Calculations on Ag_Pt (site 2 of 3) in TaRh6Pt5 (space group Cmmm) (on 1 of 15 sublattice sites) with PET-OMat-S (machine-learned potential) yield a substitution energy of 1.29 eV. With DFT (r2SCAN), we obtain for Cu4SnGeTe6 (space group Cm) a formation energy of -0.15 eV atom⁻¹. Calculations on Zr2V3Ir (space group P63/mmc) with DFT-PBEsol yield a theoretical electronic band gap of 0.00 eV. Calculations on Cu2GeSeS2 (space group Cc) with HSE12s yield a hole effective mass m_h* harmonically averaged over directions of 0.386 m0 and an energy of mixing ΔE_mix (reference states: Cu2GeSe3 and Cu2GeS3, both in space group Cc) of 12.93 meV atom⁻¹. With SCAN+rVV10, we obtain for Pb_Ge in half-Heusler TiPtGe (space group F-43m) (on 1 of 8 sublattice sites) (remark: doubtful: it includes the strain energy of another functional's geometry) a substitution energy of 1.55 eV. With DFT (r2SCAN), we obtain for V_Ga⁰ (site 1 of 6) in a sheet of Ga6Se5S (36-atom supercell, referenced to the pure elements) a ΔE_f of 3.16 eV. Calculations on Ni substituting for Pt in Ca2Pt2In (space group C2/c) (25% Ni) with DFT (r2SCAN) yield a unit-cell parameter a of 9.986 Å, a unit cell dimension b of 5.685 Å, a unit cell dimension c of 8.065 Å, an average of the 10 shortest interatomic distances from the doping site of 2.960 Å and a per-atom volume change ΔV/V_0 of -1.933 %. With r2SCAN+rVV10, we obtain for Ir2Ni4In2C (space group P4/mmm) (remark: doubtful: the average over energy may be far from the value at the Fermi level itself, and can even change the other way) a density of electronic states g(E) within roughly 0.4 eV on either side of the Fermi level of 0.469 states/eV per atom. With PET-OMat-S (machine-learned potential), we obtain for Sr3As2 (space group P-3m1) (remark: doubtful: it relaxed to a cell whose proportions differ from the given one's by over 8%) a cell volume per atom of 34.3 Å³/atom. Calculations on Ag6P2TeS7 (space group Pm) with DFT-PBEsol yield a cell volume per atom of 21.3 Å³/atom. Calculations on the (110) surface of InSn2Sb (space group I-42d) (7.0 Å film) with mBEEF (remark: doubtful: the k-mesh, or the interpolation on it, may be too coarse) yield a WF of 4.47 eV. With hybrid DFT (HSE06), we obtain for Ba_i⁰ in BaRuSbO6 (space group P312) (supercell of 27 atoms) a theoretical gap between the highest occupied and lowest unoccupied levels of 1.436 eV, a total magnetic moment per cell of 7 μB and a largest local spin magnetic moment μ_spin of 2.101 μB. With hybrid DFT (HSE06), we obtain for a (001)-oriented surface of Cu6Zn5Ge (space group P2/m) (slab thickness = 6.4 Å) (remark: doubtful) a density of electronic states g(E) within roughly 0.2 eV on either side of the Fermi level of 0.243 states/eV per atom. Calculations on W_Cd in chalcopyrite CdSiAs2 (space group I-42d) (on 1 of 8 sublattice sites) with DFT-PBEsol yield a substitution energy of 3.33 eV. With DFT-PBEsol, we obtain for Ag3PS3 (space group R3c) a cell volume per atom of 20.0 Å³/atom. Calculations on Fe_Ni (site 3 of 3) in ScNi7 (space group P-6m2) (on 1 of 21 sublattice sites) with DFT (r2SCAN) yield a density of electronic states g(E) within roughly 0.4 eV on either side of the Fermi level of 0.984 states/eV per atom, a spin polarization near the Fermi level of -64.77 %, a total magnetic moment per cell of 12.49 μB and a largest local spin magnetic moment μ_spin of 3.108 μB. With hybrid DFT (HSE06), we obtain for a thin (110)-oriented layer of CV2 (thickness of about 7 Å, with substitution of the outermost V by Ti) a theoretical electronic band gap of 0.00 eV. With DFT (LDA), we obtain for a (110)-oriented surface of MnAgAl2 (space group P4/mmm) (slab thickness = 7.9 Å) (remark: doubtful) a spin polarization near the Fermi level of -34.89 %. Calculations on Mn_Fe in FeNiZn2 (space group P4mm) (on 1 of 8 sublattice sites) with hybrid DFT (HSE06) yield a density of electronic states g(E) within roughly 0.4 eV on either side of the Fermi level of 0.271 states/eV per atom, a spin polarization near the Fermi level of -24.00 %, a total magnetic moment per cell of 28.73 μB and a largest local spin magnetic moment μ_spin of 3.949 μB. With DFT (LDA), we obtain for a (010)-oriented surface of KAsF6 (space group C2/m) (slab thickness = 7.7 Å) an E_vac − E_CBM of 4.27 eV. With hybrid DFT (HSE06), we obtain for Pd_Ti⁰ in Ti2PdSi2 (space group P4/mbm) (supercell of 30 atoms) (remark: doubtful: the average over energy may be far from the value at the Fermi level itself, and can even change the other way) a density of electronic states g(E) within roughly 0.4 eV on either side of the Fermi level of 0.370 states/eV per atom. With rVV10, we obtain for rhombohedral Ni3Se2 (space group R32) (remark: doubtful: it includes the strain energy of another functional's geometry) a formation energy of -0.19 eV atom⁻¹. Measurements on it find a formation enthalpy of -179.5 kJ/mol (298.15 K, direct reaction calorimetry). Calculations on a (101)-oriented surface of AgCu4 (space group P4/nmm) (slab thickness = 10.7 Å) with EAM (force field) yield a surface energy σ of 1.30 J m-2. With DFT-PBEsol, we obtain for Hf_Nb in NbIr (space group P4/mmm) (on 1 of 16 sublattice sites) a substitution energy of -0.48 eV. Calculations on the (11-20) surface of InGa4PAs4 (space group R3m) (6.0 Å film) with r2SCAN+D3(BJ)-ATM yield a VBM depth below vacuum of 5.32 eV. Calculations on a (001)-oriented surface of Sb5Se8 (space group F-43m) (slab thickness = 11.7 Å) with DFT (r2SCAN) yield a surface energy σ of 0.11 J m-2. Calculations on a (10-10)-oriented surface of LaVN2 (space group P3121) (slab thickness = 6.4 Å) with hybrid DFT (HSE06) yield a magnetization M of 0.42 μB/atom. Calculations on Tl_Ge (site 1 of 3) in BaSi2-type BaGe2 (on 1 of 32 sublattice sites) with hybrid DFT (HSE06) (remark: doubtful: it includes the strain energy of another functional's geometry) yield a substitution energy of 1.11 eV. With r2SCAN+rVV10, we obtain for mitrofanovite Pt3Te4 (space group R-3m) a density of electronic states g(E) within roughly 0.4 eV on either side of the Fermi level of 0.316 states/eV per atom. With r2SCAN+D3(BJ)-ATM, we obtain for BaVSn2F8 (space group P-1) a theoretical electronic band gap of 0.57 eV. With hybrid DFT (HSE06), we obtain for Ni2Cu7 (space group P-62m) a formation energy of 0.11 eV atom⁻¹. With DFT-PBEsol, we obtain for O_F (next to 1 Na and 2 Y) in NaLiY2F8 (space group Cmcm) (on 1 of 16 sublattice sites) a total magnetic moment per cell of 1 μB and a largest local spin magnetic moment μ_spin of 0.774 μB.